Computed values

compound  case  theory  remark  quadrupole coupling C_Q of ⁶⁷Zn [MHz]  field-gradient asymmetry η
reduced-density amorphous InGaZnO4 (ρ = 5.24 g cm⁻³)  Zn atom (bonded to 4 O at 1.88 to 2.07 Å), defect-free quenched configuration #4  DFT (r2SCAN)  such values missed their lab check; a learned potential made the glass  -28.9  0.55